We ran r2SCAN+D3(BJ) on ScSbSeTe2 (space group R3m) and found that its formation energy from the elements is -0.81 eV/atom.
As measured, LaAsO4 (P21/c) has a formation enthalpy of -1556.9 kJ/mol (298 K). We ran PBE on LaAsO4 (space group I4_1/amd) and found that its formation energy from the elements is -2.39 eV/atom.
When a two-dimensional structure of Zr2Ti2S5Se3 is calculated with r2SCAN (remark: doubtful: it includes the strain energy of another functional's geometry), the formation energy from the elements is -1.54 eV/atom.
When orthorhombic TiNiSi (space group Pnma) is calculated with PET-OMat-S (machine-learned potential), the formation energy from the elements is -0.82 eV/atom.
When CoAsS (space group P2_13) is calculated with PET-OMat-S+D3(BJ) (machine-learned potential), the formation energy from the elements is -0.58 eV/atom.
We ran PBEsol on SnPb3Si4C5Ge3 (space group Pm) and found that its formation energy from the elements is 0.65 eV/atom.
When Ru2P (space group Pnma) is calculated with PET-OMAD-S (machine-learned potential), the formation energy from the elements is -0.46 eV/atom.
We ran MS2 on ordered Hf0.5Zr0.5 (space group P-6m2) (remark: doubtful: it includes the strain energy of another functional's geometry) and found that its formation energy from the elements is 0.00 eV/atom.
When AuGa (space group Pnma) is calculated with r2SCAN, the formation energy from the elements is -0.23 eV/atom.
When Ag2Mg4Ga2Se3S5 (space group P1) is calculated with r2SCAN, the formation energy from the elements is -1.09 eV/atom.
In the lab, CaMg2 (P63/mmc) shows a formation enthalpy of -40.2 kJ/mol, or -0.139 eV/atom (Laves phase, 298 K, Sn solution calorimetry). We ran PBE on hexagonal Laves phase CaMg2 (remark: doubtful: it includes the strain energy of another functional's geometry) and found that its formation energy from the elements is -0.15 eV/atom.
We ran PET-OMat-S (machine-learned potential) on TaNb2Cr3N6 (space group P31m) and found that its formation energy from the elements is -0.64 eV/atom.